First-principles data

Calculations on the point defect Mg_Ga in Ga₂S₄Zn (P4̄2m) (Δμ at the growth limit of lowest defect ΔHf) with r2SCAN with HSE06 band edges (remark: further charges may be stable) yield a formation energy with Fermi level in mid gap of 0.53 eV.